GaS, two-dimensional structure
functional: r²SCAN
ionisation energy: 6.45 eV

In4TeSeS2, sheet, +1% uniaxial strain in its plane, at right angles to a shortest lattice vector
functional: GGA-PBE
remark: doubtful
ionisation energy: 5.91 eV

Pt4S5Te2Se, two-dimensional structure
functional: GGA-PBE
remark: doubtful
ionisation energy: 5.07 eV

ZrSe2, two-dimensional structure
functional: LDA
ionisation energy: 5.66 eV

V2O5, two-dimensional structure
functional: revPBE
ionisation energy: 8.50 eV

In2SbI, two-dimensional structure
functional: vdW-DF-C09
remark: doubtful
ionisation energy: 3.48 eV

InSe, two-dimensional structure, ε_biax = +0.5% in plane
functional: vdW-DF-cx
ionisation energy: 6.10 eV

PbSe, sheet, on the lattice of SnSe
functional: GGA-PBEsol
ionisation energy: 4.13 eV